HSE06 gives intermetallic Sr2PdAg (#123) (remark: without LO-TO splitting) a highest Γ-point phonon frequency of 137 cm^-1.
r2SCAN predicts that ordered Cd0.5Zn0.5SnAs2 (#82) (at 1.5 GPa) (remark: without LO-TO splitting) has a highest Γ-point phonon frequency of 240 cm^-1.
r2SCAN predicts that the vanadium tungsten carbide V4WC4 (#87) (remark: without LO-TO splitting) has a highest Γ-point phonon frequency of 732 cm^-1.
PET-OMat-S (machine-learned potential) gives ScPdGa (P-6m2) a bulk modulus K of 95 GPa.
r2SCAN gives Zr2TiPt3GeSi2 (#44) a lowest zone-centre optic mode frequency (negative when imaginary) of 95.47 cm^-1, an average high-frequency dielectric constant of 15.80 and a mean long-wavelength refractive index of 3.975.
PBEsol+DMFT predicts that Ag2NiSnS4 (Fmm2) has a largest long-lived d-shell local moment in the paramagnetic state of 0.461 Bohr magnetons, a largest instantaneous d-shell magnetic moment of 1.057 Bohr magnetons and an effective mass enhancement of 1.556.
r2SCAN predicts that the magnesium nickel oxide Mg2NiO3 (#71) (-1.5% strain along the [100] axis, no transverse cell relaxation) has a Γ-point frequency of the computational cell's topmost phonon branch of 578.8 cm^-1, a largest local spin magnetic moment μ_spin of 1.633 Bohr magnetons, an E(ε) − E(0) of 2.367 meV atom⁻¹ and a uniaxial stress (tension positive) of -5.592 GPa.
r2SCAN gives SnSSe (#109) (uniaxial strain ∥ [110]: +0.5%) a mean transverse strain ε_trans of -0.153 %.
SevenNet-0 (machine-learned potential) gives the barium gallium oxide BaGa2O4 (#5) a G_VRH of 31.41 GPa, a Hill-averaged Young's modulus of 81.39 GPa, a Γ-point frequency of the computational cell's topmost phonon branch of 733.7 cm^-1, a Poisson's ratio (Voigt–Reuss–Hill average) of 0.295, an isotropic aggregate VP of 4.690 km s⁻¹ and a transverse elastic wave velocity in the polycrystal of 2.527 km s⁻¹.
AM05 gives Y3Sc2GaN6 (P3m1) (remark: doubtful: the gap is so narrow that the bands may be inverted) a conduction-band effective mass of 0.24 mₑ.
r2SCAN gives ordered Pd2In0.5Ga0.5Al2 (#12) (uniaxial strain ∥ [001]: -3%) (remark: without LO-TO splitting) a highest Γ-point phonon frequency of 338 cm^-1.
PBEsol predicts that NaAlS2 (P-3m1) has a conduction-band effective mass of 0.46 mₑ.
r2SCAN predicts that Al3P2As (#115) has a harmonic average of the effective mass of holes over crystal directions of 0.358 mₑ.
LDA gives intermetallic Zr3Ir2CuAl3 (#189) a DOS within ~0.2 eV of EF of 0.368 states/eV per atom.
optB88-vdW gives Ba2Zn (C2/m) a DOS within ~0.4 eV of EF of 1.035 states/eV per atom.
BEEF-vdW gives 1:2 ordered perovskite Ba3CaTa2O9 a cell volume per atom of 15.2 Å^3/atom.